First-principles data

crystal  system  theory  remark  log10 of the rate constant of the reaction from the adsorbed state in s⁻¹ (250 °C)
amorphous Al$_2$O$_3$ film surface with an areal OH density of 7.2/nm²  reaction RuCpEt(CO)2 → Ru(C5H5)Et(CO)* + CO (RuCpEt(CO)2 = dicarbonyl(cyclopentadienyl)(ethyl)ruthenium), supercell area 1.11 nm², p$_{gas}$ = 10 Pa  transition-state theory on ωB97M-V//r2SCAN+rVV10  r2SCAN+rVV10 missed its lab check on sticking probabilities; includes a surface proton's move; one patch of a glass that a learned potential made; the slab has a lower form; with estimated vibrations  -5.9
amorphous TiO$_2$ film surface with an areal OH density of 4.1/nm²  reaction O-[C4H12NSi]* + HfCl4 → O-HfCl3* + [C4H12NSi]Cl* at a full inhibitor layer of bis(dimethylamino)dimethylsilane (bound by SiMe2(NMe2)2 + H* → SiC4H12N* + C2H7N; 2.0 per nm²), less one molecule per cell,, supercell area 1.46 nm², p$_{gas}$ = 10 Pa  transition-state theory on HSE06-D3(BJ)//r2SCAN+rVV10  not checked against measurements; a higher saddle may lie on the way; one patch of a glass that a learned potential made; with estimated vibrations  -3.3
dried amorphous SiO2, with strained, exposed Si and 1.4 free OH per nm²  reaction O-H* + HfCl4 → O-HfCl3* + HCl at a full inhibitor layer of aniline (bound by aniline → C6H6N* + H*; 1.4 per nm²), less one molecule per cell,, 1.45 nm² cell, gas at 10 Pa  transition-state theory on rev-vdW-DF2//r2SCAN+rVV10  not checked against measurements; one patch of a glass that a learned potential made; the slab has a lower form; with estimated vibrations  2.5
bare (110) face of tungsten  reaction iPrOH → C3H7O* + H* (by C-H scission; iPrOH = isopropanol), supercell area 1.13 nm², p$_{gas}$ = 10 Pa  transition-state theory on optB88-vdW//r2SCAN+rVV10  r2SCAN+rVV10 missed its lab check on sticking probabilities; a lower path may exist; with estimated vibrations  6.5
Cu$_2$O(100) with 5.6 bridging OH per 100 Å² (model for the native oxide on copper)  reaction RuO4 → RuO3* + O*, supercell area 1.43 nm², p$_{gas}$ = 10 Pa  transition-state theory on HSE06-D3(BJ)//r2SCAN+rVV10  r2SCAN+rVV10 missed its lab check on sticking probabilities; a lower path may exist; a spin crossing wasn't calculated; a structure isn't fully relaxed; an electron probably moves on adsorption; its electronic state is in doubt; with estimated vibrations  5.0
amorphous HfO$_2$ film surface with an areal OH density of 6.7/nm²  reaction O-H* + HfI4 → O-HfI3* + HI at a full inhibitor layer of aniline (bound by aniline + OH* → C6H6N* + H2O; 4.2 per nm²), supercell area 1.19 nm², p$_{gas}$ = 10 Pa  transition-state theory on optB88-vdW//r2SCAN+rVV10  not checked against measurements; a higher saddle may lie on the way; one patch of a glass that a learned potential made; with estimated vibrations  -13.9
amorphous Si$_3$N$_4$ with 4.3 NH$_2$ and 4.3 NH per 100 Å² of surface  reaction [C6H4N3]* + Ru(tmm)(CO)3 → [C6H4N3]Ru(tmm)(CO)2* + CO (Ru(tmm)(CO)3 = tricarbonyl(trimethylenemethane)ruthenium) at a full inhibitor layer of benzotriazole (bound by benzotriazole + NH2* → C6H4N3* + NH3; 3.4 per nm²), less one molecule per cell,, supercell area 1.16 nm², p$_{gas}$ = 10 Pa  transition-state theory on rev-vdW-DF2//r2SCAN+rVV10  not checked against measurements; from a constrained structure, not a true saddle; its edge-sharing tetrahedra may be unusually reactive; one patch of a glass that a learned potential made; the slab has a lower form; with estimated vibrations  -5.4
bare (0001) face of ruthenium  reaction RuO4 → RuO3* + O* at a full inhibitor layer of hexanethiol (bound by HexSH → C6H13S* + ½ H2; 5.7 per nm²), supercell area 1.57 nm², p$_{gas}$ = 10 Pa  transition-state theory on optB88-vdW//r2SCAN+rVV10  not checked against measurements; each molecule is taken to wait as the bound ion; from a constrained structure, not a true saddle; other bonds change too; the adsorbed precursor is ionized, so this holds only at about one per cell; the inhibitors move aside, over an unknown barrier; the top may be a constrained point on the way into the layer; with estimated vibrations  -0.4
bare (110) face of molybdenum  reaction [C4H7O]* + Mo(PhEt)2 → [C4H7O]Mo(PhEt)* + PhEt (Mo(PhEt)2 = bis(ethylbenzene)molybdenum) at a full inhibitor layer of butanal (bound by butanal → C4H7O* + ½ H2; 5.9 per nm²), less one molecule per cell,, supercell area 1.54 nm², p$_{gas}$ = 10 Pa  transition-state theory on rev-vdW-DF2//r2SCAN+rVV10  not checked against measurements; from a constrained structure, not a true saddle; the true top may be higher; with estimated vibrations  -17.7
amorphous Ta2O5 with 4.7 OH per nm²  reaction O-H* + Ru(tmm)(CO)3 → O-Ru(CO)3(tmm·H)* (Ru(tmm)(CO)3 = tricarbonyl(trimethylenemethane)ruthenium) at a full inhibitor layer of (dimethylamino)trimethylsilane (bound by SiMe3(NMe2) + H* → SiC3H9* + C2H7N; 3.9 per nm²), less one molecule per cell,, 1.27 nm² cell, gas at 10 Pa  transition-state theory on rev-vdW-DF2//r2SCAN+rVV10  not checked against measurements; one patch of a glass that a learned potential made; the slab has a lower form; with estimated vibrations  -5.0
clean (100) surface of TiN  reaction BuCCH → C6H10* (in which its C bonds to the surface's N; BuCCH = 1-hexyne), supercell area 1.16 nm², p$_{gas}$ = 10 Pa  transition-state theory on rev-vdW-DF2//r2SCAN+rVV10  this method missed its lab check on sticking probabilities; with estimated vibrations  6.3
disordered RuO$_2$ on Ru(0001) with an OH density of 3.8 nm⁻² (ruthenium native-oxide model)  reaction O-[C3H9Si]* + Hf(NMe2)4 → O-Hf(NMe2)3* + [C3H9Si]NMe2 (Hf(NMe2)4 = tetrakis(dimethylamido)hafnium) at a full inhibitor layer of (dimethylamino)trimethylsilane (bound by SiMe3(NMe2) + H* → SiC3H9* + C2H7N; 2.5 per nm²), less one molecule per cell,, supercell area 1.57 nm², p$_{gas}$ = 10 Pa  transition-state theory on rev-vdW-DF2//r2SCAN+rVV10  not checked against measurements; from a constrained structure, not a true saddle; its electronic state is in doubt; one patch of a glass that a learned potential made; other bonds change too; the top may be a constrained point on the way into the layer; with estimated vibrations  -13.9
bare (0001) face of cobalt  reaction Hacac → acac* + H* (by O-H scission; Hacac = acetylacetone (enol)), supercell area 0.84 nm², p$_{gas}$ = 10 Pa  transition-state theory on optB88-vdW//r2SCAN+rVV10  r2SCAN+rVV10 missed its lab check on sticking probabilities; with estimated vibrations  8.2
bare Cu(111)  reaction Ru(tmm)(CO)3 → Ru(tmm)(CO)2* + CO* (Ru(tmm)(CO)3 = tricarbonyl(trimethylenemethane)ruthenium) at a full inhibitor layer of ethanethiol (bound by EtSH → C2H5S* + ½ H2; 6.1 per nm²), less one molecule per cell,, 1.48 nm² cell, gas at 10 Pa  transition-state theory on rev-vdW-DF2//r2SCAN+rVV10  not checked against measurements; a surface atom is drawn up, over an unknown barrier; from a constrained structure, not a true saddle; with estimated vibrations  -0.8
H/Si(110) (1 H on each first-layer Si)  reaction Si-H* + SiH3Cl → Si-SiH2Cl* + H2, supercell area 1.25 nm², p$_{gas}$ = 10 Pa  transition-state theory on rev-vdW-DF2//r2SCAN+rVV10  this method missed its lab check on sticking probabilities; with estimated vibrations  -8.0